Computed values

crystal	symmetry	case	method	result	observed
monoclinic MoSSe	Cm	P atom occupying a S lattice site (site 4 of 4), 1 of 8 replaced	MACE-MPA-0+D3(BJ) (machine-learned potential)	energy of substitution 1.66 eV	-
orthorhombic ordered Ta₀.₅Nb₀.₅Sb(010) slab	Imm2	d_slab = 9.3 Å	HSE	calculated band gap Eg 0.00 eV	-
wurtzite GaSb(10-10) slab	-	d_slab = 14.9 Å	GGA-PBEsol	ionization energy 4.47 eV	GaSb (F-43m): ionisation energy = 4.76 eV
K5NaMnCl8	Immm	-	GGA-PBEsol	longitudinal wave speed cL in a polycrystal 3.889 km/s; aggregate shear-wave velocity VS 2.176 km/s; Debye temperature ΘD from the average sound velocity 232.9 K	-